| Crystal | Space group | System | Functional | Remark | Result |
|---|---|---|---|---|---|
| m-hafnium oxide | - | complex formed by a Si-for-Hf substitution and a vacant O site (Si_Hf–Va_O), at the O site with 3 Hf neighbors (average distance 2.08 Å), spin moment 1 μB in the -1 charge state and 0 μB in the -2 charge state | HSE06 + one-dimensional multiphonon theory | such values missed their lab check badly, and real capture can be far faster | direct NMP electron capture cross section, 300 K, charge state -1 1.9e-17 cm²; direct NMP electron capture cross section, 150 K, charge state -1 5e-18 cm²; direct NMP electron capture cross section, 450 K, charge state -1 3.4e-17 cm²; electron trapping coefficient at room temperature via direct multiphonon emission, trap charge state -1 prior to capture 1.8e-10 cm³/s; activation energy of the electron capture cross-section near 300 K, charge state -1 0.04 eV |
| 4H-SiC | P63mc | Si on C's site next to interstitial F, on the hexagonal site of C, net spin 1 μB at charge 0 and 0 μB at charge -1 | HISS + one-dimensional multiphonon theory with HSE06 coupling | one charge is never the lowest (negative U); such values missed their lab check badly, and real capture can be far faster | direct NMP electron capture cross section, 300 K, charge state 0 1.3e-21 cm² |